YSr$_{2}$SbO$_{6}$ [R$\bar{3}$] by r2SCAN => effective mass of conduction electrons within the a–b plane 0.45 m₀, electron m* (∥ c) 0.42 m₀
VPbLiO$_{5}$ [C2/c] by r2SCAN => effective electron mass at 6° to the c direction 0.77 m₀, m$_{e}$* at 6° from the (100) plane normal 1.3 m₀, electron effective mass along b 1.7 m₀
CaGeI$_{4}$ [C2/m] by r2SCAN+rVV10 => electron effective mass along b 0.20 m₀, electron effective mass at 13° from the normal to the ab plane 0.67 m₀, effective electron mass at 13° to the a direction 1.5 m₀
CsAt$_{2}$F [P4/mmm] by r2SCAN+rVV10 => effective mass of conduction electrons within the a–b plane 1.1 m₀, electron m* (∥ c) 0.13 m₀
AgCaF$_{6}$ [P$\bar{1}$] by r2SCAN => electron m* at 10° relative to [111] 5.1 m₀, electron m* at 7° relative to [01$\bar{1}$] 6.7 m₀, effective electron mass at 21° to the a direction 48 m₀
K3InI4 [Cmmm] by r2SCAN+rVV10 => electron m* (∥ c) 0.33 m₀, m$_{e}$* along a 0.82 m₀, electron effective mass along b 1.1 m₀
TlH5P2O8 [C2/c] by r2SCAN => effective electron mass at 16° to the c direction 0.84 m₀, m$_{e}$* at 16° from the (100) plane normal 1.2 m₀, electron effective mass along b 2.0 m₀
RbPaOSe2 [P21/m] by r2SCAN+rVV10 => electron effective mass along b 23 m₀, effective electron mass at 3° to the c direction 24 m₀
WCs$_{2}$BrF$_{6}$ [C2/m] by r2SCAN+U => electron effective mass along b 20 m₀
RbPdInF6 [C2] by r2SCAN => electron m* at 2° relative to [101] 29 m₀
UK$_{3}$Si$_{2}$O$_{8}$ [P$\bar{3}$m1] by r2SCAN+U => effective mass of conduction electrons within the a–b plane 3.4 m₀
Al$_{2}$Mg$_{2}$S$_{5}$ [P$\bar{3}$m1] by r2SCAN+rVV10 => effective mass of conduction electrons within the a–b plane 0.35 m₀, electron m* (∥ c) 1.6 m₀
CuCaKH$_{4}$ [P2$_{1}$/m] by r2SCAN => electron effective mass along b 0.69 m₀, effective mass of electrons along the ab-plane normal 0.71 m₀, m$_{e}$* along a 0.81 m₀
MoGd$_{2}$Ra$_{3}$O$_{9}$ [P$\bar{3}$m1] by r2SCAN => effective mass of conduction electrons within the a–b plane 1.1 m₀, electron m* (∥ c) 1.8 m₀
WOsLiO$_{6}$ [P4$_{2}$nm] by r2SCAN => effective mass of conduction electrons within the a–b plane 1.5 m₀
Na2Si2O5 [Pna21] by r2SCAN => electron effective mass along b 0.50 m₀, m$_{e}$* along a 0.50 m₀, electron m* (∥ c) 0.51 m₀
NiN$_{2}$S$_{2}$ [C2/m] by r2SCAN+rVV10 => m$_{e}$* along a 0.62 m₀, electron effective mass along b 0.65 m₀, effective mass of electrons along the ab-plane normal 39 m₀
Tl3HgCd2F9 [P-3m1] by r2SCAN => effective mass of conduction electrons within the a–b plane 1.4 m₀, electron m* (∥ c) 0.98 m₀
NbZnLaBaO$_{6}$ [P1] by r2SCAN => electron m* at 3° relative to [101] 1.3 m₀, electron m* at 8° relative to [10$\bar{1}$] 5.1 m₀, effective electron mass at 7° to the b* axis 9.2 m₀
VTiInBr$_{6}$ [C2] by r2SCAN+U+rVV10 => electron effective mass at 21° from the normal to the ab plane 4.8 m₀, effective electron mass at 21° to the a direction 7.6 m₀, electron effective mass along b 16 m₀
orthorhombic perovskite NbAgO$_{3}$ [Pbcm] by r2SCAN => electron m* (∥ c) 0.39 m₀, electron effective mass along b 0.87 m₀, m$_{e}$* along a 1.1 m₀
Y$_{15}$GdO$_{24}$ [C2] by r2SCAN => m$_{e}$* at 9° from the (100) plane normal 0.62 m₀, conduction-band effective mass normal to that direction 0.61 m₀
solongoite (Ca$_{2}$B$_{3}$O$_{8}$H$_{4}$Cl) by r2SCAN => electron effective mass along b 0.52 m₀, effective electron mass at 8° to the a direction 0.57 m₀, electron effective mass at 8° from the normal to the ab plane 0.67 m₀
NH$_{4}$Y(C$_{2}$O$_{4}$)(SO$_{4}$)·H$_{2}$O [P2$_{1}$/c] by r2SCAN+rVV10 => electron effective mass along b 1.8 m₀, m$_{e}$* at 7° from the (100) plane normal 8.6 m₀, effective electron mass at 7° to the c direction 9.5 m₀
Ce$_{2}$CaPN$_{5}$ [I4/mcm] by r2SCAN => effective mass of conduction electrons within the a–b plane 11 m₀, electron m* (∥ c) 8.1 m₀
Bi$_{4}$ScPaCa$_{2}$ [P2/m] by r2SCAN+rVV10 => electron m* at 5° relative to [101] 0.70 m₀, electron effective mass along b 0.75 m₀, electron m* at 6° relative to [10$\bar{1}$] 3.1 m₀
ZrBiO$_{4}$ [P$\bar{1}$] by r2SCAN => electron m* at 5° relative to [01$\bar{1}$] 0.72 m₀, electron m* at 24° relative to [1$\bar{1}$$\bar{1}$] 1.2 m₀, electron m* at 13° relative to [111] 2.1 m₀
Co$_{3}$BiO$_{8}$ [C2/m] by r2SCAN+U => m$_{e}$* at 7° from the (100) plane normal 1.2 m₀, effective electron mass at 7° to the c direction 1.6 m₀, electron effective mass along b 1.7 m₀
UPaNa$_{2}$O$_{6}$ [P2$_{1}$/c] by r2SCAN => electron effective mass at 10° from the normal to the ab plane 4.5 m₀, effective electron mass at 10° to the a direction 5.5 m₀, electron effective mass along b 5.5 m₀
MgCa$_{2}$SrF$_{8}$ [P2/m] by r2SCAN => electron effective mass at 20° from the normal to the ab plane 0.54 m₀, effective electron mass at 20° to the a direction 0.57 m₀, electron effective mass along b 0.58 m₀
K$_{2}$FeP$_{2}$O$_{8}$ [P$\bar{3}$] by r2SCAN+U => effective mass of conduction electrons within the a–b plane 10 m₀, electron m* (∥ c) 22 m₀
SrTeO$_{4}$ [C2/c] by r2SCAN => electron m* (∥ c) 0.40 m₀, electron effective mass along b 0.47 m₀, effective electron mass along a* 0.63 m₀